DFT-PBEsol predicts that Fe3Co2Ni [P2/m] (biaxial ε∥ = +2%, (100) plane) has a net magnetic moment μ of 2.08 Bohr magnetons per atom. HSE06@PBE gives a freestanding sheet of MoO3 (-1% in-plane biaxial strain) a computed energy band gap of 3.33 eV. DFT-PBEsol predicts that PdNiGeSi [P4mm] has a D_calc of 8.227 g cm⁻³, a ⟨dNN⟩ of 2.441 Å, a unit cell dimension a of 3.284 Å, a c of 4.975 Å and a mean bond length between the Pd site and its 6 nearest neighbours of 2.496 Å. DFT-PBE gives C15 YAl2 a lowest optical-branch frequency at the BZ center (negative for an imaginary mode) of 156.1 cm⁻¹. DFT-PBEsol gives ordered Sb2SeS0.5Te1.5 [Cm] (biaxial ε∥ = +1.5%, (010) plane) a maximum first-shell bond length around sulfur of 2.600 Å and a lattice strain perpendicular to the (010) planes of -0.736 %. DFT-PBE predicts that MgCo6Ge3Si3 [P-6m2] (at 6 GPa) has a dilatation ΔV/V of -3.168 %. CHGNet 0.3.0 (machine-learned potential) gives RuCoSnAl [P4mm] (biaxial ε∥ = +2%, (001) plane) a strain energy per atom of 3.839 meV per atom and an average of the two in-plane principal stresses (tension taken as positive) of 2.038 GPa. DFT-r2SCAN gives In2GaSb3 [Imm2] a maximum first-shell bond length around indium of 2.837 Å.